Task: estimate the WC result for RhCsS2 (space group No. 166) (remark: doubtful: it includes the strain energy of another functional's geometry).
Answer: formation energy from the elements -0.8 eV/atom

Q: What does r2SCAN meta-GGA give for Pt4CoNi (space group P4/nmm) (2 + 2 superlattice)?
A: The formation energy from the elements is -0.1 eV/atom.

Task: estimate the AM05 result for LaAsTe (space group No. 62) (remark: doubtful: it includes the strain energy of another functional's geometry).
Answer: formation energy from the elements -1.3 eV/atom

Q: What does DFT (PBEsol) give for Cd3Hg3S4Se2 (space group P1) (1 + 1 superlattice)?
A: The formation energy from the elements is -0.4 eV/atom.

Task: estimate the rev-vdW-DF2 result for PdPtTe2 (space group P-3m1) (1 + 1 superlattice) (remark: doubtful: it includes the strain energy of another functional's geometry).
Answer: formation energy from the elements -0.2 eV/atom

Q: What does r2SCAN meta-GGA give for Ti2Si (space group I4/mcm)?
A: The formation energy from the elements is -0.7 eV/atom.

Task: estimate the HSE06 hybrid DFT result for RhIrGe2 (space group No. 26) (m/n superlattice, m = 1, n = 1) (remark: doubtful: it relaxed to a cell whose proportions differ from the given one's by over 8%).
Answer: formation energy from the elements -0.6 eV/atom

Q: What does r2SCAN meta-GGA give for AuAgPt6 (space group No. 123) (m/n superlattice, m = 3, n = 3)?
A: The formation energy from the elements is 0.0 eV/atom.

Task: estimate the DFT (PBEsol) result for Cu5RhMo2 (space group No. 38).
Answer: formation energy from the elements 0.2 eV/atom

Task: estimate the r2SCAN+D3(BJ) result for Hf2I5Br (space group No. 38) (remark: doubtful: it includes the strain energy of another functional's geometry).
Answer: formation energy from the elements -1.4 eV/atom

Q: What does r2SCAN meta-GGA give for InScTe2 (space group No. 164) (m/n superlattice, m = 1, n = 1)?
A: The formation energy from the elements is -1.0 eV/atom.

Q: What does DFT (PBEsol) give for InAlRh2 (space group No. 166) (m/n superlattice, m = 4, n = 4)?
A: The formation energy from the elements is -0.7 eV/atom.

Q: What does PBEsol+D3 give for Rb2CuAuC4 (space group P4/mmm) (3 + 3 superlattice)?
A: The formation energy from the elements is 0.5 eV/atom.

Q: What does r2SCAN meta-GGA give for Sr2Ag4ZnGe3 (space group P-4m2)?
A: The formation energy from the elements is -0.3 eV/atom.

Q: What does DFT (PBEsol) give for FeVNb (space group No. 59) (m/n superlattice, m = 2, n = 2)?
A: The formation energy from the elements is -0.1 eV/atom.

Q: What does DFT (PBEsol) give for KRbFe4Se4 (space group No. 129) (m/n superlattice, m = 2, n = 2)?
A: The formation energy from the elements is -0.5 eV/atom.